First-principles data

At the r2SCAN + one-dimensional multiphonon theory with HSE06 coupling level, a tin substitutional next to a nitrogen interstitial defect (Sn_Si–N_i) in Si (overall spin moment 0 μB when the defect charge is +1, 1 μB when it is 0) (remark: from an extrapolated curve; other routes probably dominate; such values missed their lab check badly, and real capture can be far faster) shows a direct multiphonon capture cross-section at 300 K (electron capture at charge +1) of 2e-17 cm².
At the HISS + one-dimensional multiphonon theory with HSE06 coupling level, a missing tin atom (V_Sn) in cassiterite (SnO2) (overall spin moment 1 μB when the defect charge is -3, 0 μB when it is -4) (remark: an unsure charge correction; such values missed their lab check badly, and real capture can be far faster) shows a direct multiphonon capture cross-section at 300 K (electron capture at charge -3) of 3.3e-20 cm².
According to DD-r2SCAN + one-dimensional multiphonon theory with HSE06 coupling, an indium substitutional next to an indium substitutional (In_Ge–In_Ge) in Ge (overall spin moment 1 μB when the defect charge is -1, 0 μB when it is -2) (remark: the pair isn't bound at some charges; from an extrapolated curve; other routes probably dominate; such values missed their lab check badly, and real capture can be far faster) has a direct multiphonon capture cross-section at 300 K (hole capture at charge -2) of 4.2e-19 cm².
At the HSE06 + one-dimensional multiphonon theory level, carbon substituting for oxygen (C_O) in MgO (μ_tot(q = +3) = 1 μB, μ_tot(q = +2) = 2 μB, q = +2 in a metastable atomic configuration) (remark: it has rearranged away from the named sites; one charge is never the lowest (negative U); a lower electronic state was found; from an extrapolated curve; such values missed their lab check badly, and real capture can be far faster) shows a direct multiphonon capture cross-section at 300 K (electron capture at charge +3) of 2.9e-14 cm², a direct multiphonon capture cross-section at 150 K (electron capture at charge +3) of 2.5e-14 cm², a direct multiphonon capture cross-section at 450 K (electron capture at charge +3) of 4.3e-14 cm², a direct multiphonon capture coefficient at 300 K (electron capture at charge +3) of 5.7e-07 cm³/s and an activation energy of the capture cross-section near 300 K (electron capture at charge +3) of 0.02 eV.